According to DFT (r2SCAN), HfVGe in I4/mmm has a percent change of axes for 1 percent of volume (a) of 0.37 and a percent change of axes for 1 percent of volume (c) of 0.26.
At the DFT (r2SCAN) level, titanium(IV) oxide(B) shows a percent change of axes for 1 percent of volume (a) of 0.34, a percent change of axes for 1 percent of volume (b) of 0.31 and a percent change of axes for 1 percent of volume (c) of 0.34.
At the DFT (r2SCAN) level, CaGe3 in I4/mmm (remark: In frozen waves, with the same functional and other k-points, the mode nearest to the one at 25 cm⁻¹ lies at 45, so that frequency is doubtful) shows a percent change of axes for 1 percent of volume (a) of 0.34 and a percent change of axes for 1 percent of volume (c) of 0.33.
According to DFT (r2SCAN), Lu3AlO6 in Cmc21 has a percent change of axes for 1 percent of volume (a) of 0.35, a percent change of axes for 1 percent of volume (b) of 0.39 and a percent change of axes for 1 percent of volume (c) of 0.26.
According to DFT (r2SCAN), Zr3Al4C6 in R-3m has a percent change of axes for 1 percent of volume (a) of 0.32 and a percent change of axes for 1 percent of volume (c) of 0.35.
At the DFT (r2SCAN) level, LiSmGe in P-62m shows a percent change of axes for 1 percent of volume (a) of 0.38 and a percent change of axes for 1 percent of volume (c) of 0.23.
According to r²SCAN+rVV10, BiSbO3 in Pnnm has a percent change of axes for 1 percent of volume (a) of 0.55, a percent change of axes for 1 percent of volume (b) of 0.37 and a percent change of axes for 1 percent of volume (c) of 0.09.
According to r²SCAN+rVV10, Al(OH)2Br·2H2O in C2/c has a percent change of axes for 1 percent of volume (a) of 0.17, a percent change of axes for 1 percent of volume (b) of 1.05 and a percent change of axes for 1 percent of volume (c) of 0.15.
According to r²SCAN+rVV10, ordered Mg0.25Hg0.75Te in I-42m has a percent change of axes for 1 percent of volume (a) of 0.34 and a percent change of axes for 1 percent of volume (c) of 0.33.
At the r²SCAN+rVV10 level, 3R-tantalum(IV) selenide shows a percent change of axes for 1 percent of volume (a) of 0.13 and a percent change of axes for 1 percent of volume (c) of 0.74.
At the DFT (r2SCAN) level, Mn(dca)2 in P42/mnm shows a percent change of axes for 1 percent of volume (a) of 0.58 and a percent change of axes for 1 percent of volume (c) of -0.15.
According to DFT (r2SCAN), epsilon-diiron nitride (remark: In frozen waves, with the same functional and other k-points, the mode nearest to the one at 231 cm⁻¹ lies at 216, so that frequency is doubtful; In frozen waves, with the same functional and other k-points, the mode nearest to the one at 572 cm⁻¹ lies at 600, so that frequency is doubtful) has a percent change of axes for 1 percent of volume (a) of 0.33 and a percent change of axes for 1 percent of volume (c) of 0.34.
At the r²SCAN+rVV10 level, CuHg2AlSe4 in I-4 shows a percent change of axes for 1 percent of volume (a) of 0.31 and a percent change of axes for 1 percent of volume (c) of 0.38.
At the r²SCAN+rVV10 level, SrLaAgS3 in Pnma shows a percent change of axes for 1 percent of volume (a) of 0.25, a percent change of axes for 1 percent of volume (b) of 0.21 and a percent change of axes for 1 percent of volume (c) of 0.54.
At the r²SCAN+rVV10 level, pyrargyrite (silver orthothioantimonite) shows a percent change of axes for 1 percent of volume (a) of 0.20 and a percent change of axes for 1 percent of volume (c) of 0.60.
At the DFT (r2SCAN) level, layered perovskite distrontium iridium tetroxide (remark: In frozen waves, with the same functional and other k-points, the mode nearest to the one at 633 cm⁻¹ lies at 658, so that frequency is doubtful) shows a percent change of axes for 1 percent of volume (a) of 0.34 and a percent change of axes for 1 percent of volume (c) of 0.33.